With binary-encounter-Bethe (BEB) theory on Hartree-Fock orbitals with an ωB97M-V threshold, we obtain for gaseous SnH2(CF3) (name: dihydrido(trifluoromethyl)tin) (remark: not checked against measurements) a total electron-impact ionization cross section at 10 eV of 0.145 Å², a total electron-impact ionization cross section at 12 eV of 0.409 Å², a total electron-impact ionization cross section at 15 eV of 1.12 Å², a total electron-impact ionization cross section at 20 eV of 2.46 Å², a total electron-impact ionization cross section at 30 eV of 5.06 Å² and a total electron-impact ionization cross section at 50 eV of 7.46 Å².
With binary-encounter-Bethe (BEB) theory on Hartree-Fock orbitals with an ωB97M-V threshold, we obtain for gaseous Pd(CO) (name: carbonylpalladium) (remark: not checked against measurements; Hartree-Fock's electronic state may differ from DFT's) a total electron-impact ionization cross section at 10 eV of 0.181 Å², a total electron-impact ionization cross section at 12 eV of 0.757 Å², a total electron-impact ionization cross section at 15 eV of 1.82 Å², a total electron-impact ionization cross section at 20 eV of 3.45 Å², a total electron-impact ionization cross section at 30 eV of 5.94 Å² and a total electron-impact ionization cross section at 50 eV of 8.10 Å².